{"compound": "Na3OsO4(OH)2", "space_group": "P2_1/m", "method": "r2SCAN", "calculated least direct gap [eV]": 0.94, "calculated band gap with spin-orbit coupling [eV]": 0.92}
{"compound": "Ba2La4CuPtO10", "space_group": "Cmmm", "method": "r2SCAN", "calculated least direct gap [eV]": 1.61, "calculated band gap with spin-orbit coupling [eV]": 1.43}
{"compound": "CdZnO2", "space_group": "P-4m2", "method": "r2SCAN", "calculated least direct gap [eV]": 0.37}
{"compound": "zinc oxysulfate", "space_group": "P2_1/m", "method": "r2SCAN", "calculated least direct gap [eV]": 4.17}